Simulation summary

At the rev-vdW-DF2//r²SCAN+rVV10 level, the reaction H* + Cl* → HCl(g) (recombinative desorption) at neighbouring atoms of two dimers in one row (Ge-H and Sn-Cl) on otherwise H-passivated Ge(001)-2×1 surface (surface cell area 2.56 nm²) (remark: not checked against measurements) shows a reaction energy (to the separated products) of 1.69 eV.
According to RPBE//rev-vdW-DF2, the reaction SiH4* → SiH3* + H* on Si-terminated TaSi2(10-12) precovered with 11.8 Si per nm² (1.53 nm² cell) (remark: not checked against measurements) has a reaction energy (each species adsorbed separately) of -1.26 eV.
According to r²SCAN+rVV10, the reaction Y-O + HCl → Y-Cl + H-O of one molecule with one Y-O bond in amorphous phase of Y2O3 (for one 2.27 Å Y–O bond giving a low product, where the attacked Y has 7 O nearest neighbours and the leaving O has 4 Y at 93°, 123° and 133° to the bond) (remark: this method missed its lab check on reaction energies; a learned potential made the glass; other bonds change too; the search is unsure in glasses with a metal; the molecule falls apart with no barrier; the attacked bond doesn't fully break; includes a lasting rearrangement of the glass; includes a settling of the glass itself) has a reaction energy (from the free gas and the empty glass, negative if favourable) of -2.29 eV.
According to r²SCAN on r²SCAN+rVV10 geometries, the reaction Ge-S + H2 → Ge-H + H-S of one molecule with one Ge-S bond in amorphous phase of GeS2 (representative scissile bond of 2.26 Å, attacked Ge center 4-fold coordinated by S, departing S 2-fold by Ge with a bond angle of 83°) (remark: the same calculation in r2SCAN+rVV10 missed its lab check on reaction energies; a learned potential made the glass) has a reaction energy (from the free gas and the empty glass, negative if favourable) of 0.54 eV.
According to r²SCAN on r²SCAN+rVV10 geometries, the reaction W-O + NH3 → W-NH2 + H-O of one molecule with one W-O bond in amorphous WO3 (lowest found in a search over such bonds) (remark: the same calculation in r2SCAN+rVV10 missed its lab check on reaction energies; a learned potential made the glass; its cells are open ones, with large voids; the search is unsure in glasses with a metal) has a reaction energy (from the free gas and the empty glass, negative if favourable) of -0.54 eV.
According to rev-vdW-DF2//r²SCAN+rVV10, the etch step (*Ge)(*GeH)(*Si)SiH + H2O2(g) → (*GeH)(*Si)SiH(OH) + *Ge(OH) (H2O2 breaking the Si-Ge back bond) on (2×1)-reconstructed Si0.5Ge0.5(100) surface with each dimer atom terminated by one hydrogen atom (Si site with initial bond lengths Si–H 1.49 Å, Si–Si 2.36 Å, Si–Ge 2.40 and 2.45 Å, cleavage of the 2.40 Å bond, 1.22 nm² surface cell) (remark: not checked against measurements; one random arrangement of the alloy) has a reaction energy (from the separated reactants to the product) of -3.46 eV.
At the r²SCAN+rVV10//rev-vdW-DF2 level, the surface reaction Al(N(CH3)2)Cl2(ads) → AlCl2(ads) + N(CH3)2(ads) on the Al termination of Ni2Al3(10-11) (remark: this method puts whole depositions too far uphill) shows a reaction energy (each species adsorbed separately) of 0.50 eV.
According to rev-vdW-DF2, splitting of SiH4* into SiH3* and H* on Si-terminated RhSi(011) in the MnP structure type, indexed with b < a < c, precovered by 15.2 Si per square nanometre (1.58 nm² surface supercell) (remark: not checked against measurements) has a reaction energy (each species adsorbed separately) of -0.92 eV.
According to optB88-vdW//rev-vdW-DF2, the surface reaction CCHCHCO_ads → CCHCHC_ads + O_ads on single-crystal Ir(100) (remark: not checked against measurements) has a reaction energy (each species adsorbed separately) of 0.21 eV.
At the PBE0-D3(BJ) on r²SCAN+rVV10 geometries level, the reaction In-O + H2 → In-H + H-O of one molecule with one In-O bond in amorphous phase of InGaZnO4 (site: one bond selected for low TS energy, length: 2.09 Å, attacked In neighbours: 5 O, leaving O neighbours: 1 Zn + 2 In, angles to the bond at O: 93°, 132°) (remark: the same calculation in r2SCAN+rVV10 missed its lab check on reaction energies; a learned potential made the glass; other bonds change too; the search is unsure in glasses with a metal; reducing the cations instead may be far more favourable; includes a lasting rearrangement of the glass) shows a reaction energy (from the free gas and the empty glass, negative if favourable) of 0.04 eV.
According to RPBE//r²SCAN+rVV10, the reaction Ge-H* + Ti(NMe2)4 → Ge-Ti(NMe2)3* + HNMe2 (ligand exchange on a hydrogen-ended surface) on Ge(111), with one H on each top Ge atom (1.25 nm² cell) (remark: not checked against measurements) has a reaction energy (from the separated reactants to the separated products) of 0.47 eV.
At the r²SCAN+rVV10//rev-vdW-DF2 level, the reaction ZrCpCl3* → Zr(cyclo[CCHCHCHCH])Cl3* + H* on Si-terminated ZrSi2(021) (axes c < a < b) (remark: this method puts whole depositions too far uphill) shows a reaction energy (each species adsorbed separately) of -0.38 eV.